First-principles data

When the etch step (*Ge)(*GeH)2Ge(OH) + H2O(g) + NH3(g) → (*GeH)2Ge(OH)2 + *GeH + NH3(g) (H2O breaking the Ge-Ge back bond, with NH3 as the proton's relay) on H-Ge(110) surface with each top Ge atom singly terminated (simulation cell of 1.36 nm²) is calculated with r²SCAN+rVV10, the ZPE correction to the coadsorption energy of both molecules before reaction is 0.18 eV and the zero-point contribution to ΔE_rxn from separated reactants to separated products is -0.02 eV.
We ran r²SCAN+rVV10 on the etch step (*NH)2(*O)SiF + HF(g) + HF(g) → (*NH)2SiF2 + *OH + HF(g) (HF breaking the Si-O back bond, with a second HF as the proton's relay; NH in place of two of the site's O neighbours) on hydroxylated α-cristobalite SiO2(101) (4.9 OH/nm², single silanols) (simulation cell of 1.63 nm²) and found that its ZPE correction to the coadsorption energy of both molecules before reaction is 0.16 eV and its zero-point contribution to ΔE_rxn from separated reactants to separated products is 0.09 eV.
When the etch step (*N)2(*NH)Si(OH) + HF(g) + H2O(g) → (*N)(*NH)SiF(OH) + *NH + H2O(g) (HF breaking the Si-N back bond (to *N), with H2O as the proton's relay) on OH/NH-terminated β-Si3N4(0001) (6.0 OH/nm², 6.0 NH/nm²) (simulation cell of 1.50 nm²) is calculated with r²SCAN+rVV10 (remark: the surface is metastable, as it has a lower form), the ZPE correction to the coadsorption energy of both molecules before reaction is 0.17 eV and the zero-point contribution to ΔE_rxn from separated reactants to separated products is 0.11 eV.
We ran r²SCAN+rVV10 on the etch step (*Si)3Si(OH) + H2O(g) + NH3(g) → (*Si)2Si(OH)2 + *SiH + NH3(g) (H2O breaking the Si-Si back bond, with NH3 as the proton's relay) on H-Si(111) surface with each top Si atom singly terminated (simulation cell of 1.15 nm²) and found that its ZPE correction to the coadsorption energy of both molecules before reaction is 0.18 eV and its zero-point contribution to ΔE_rxn from separated reactants to separated products is 0.03 eV.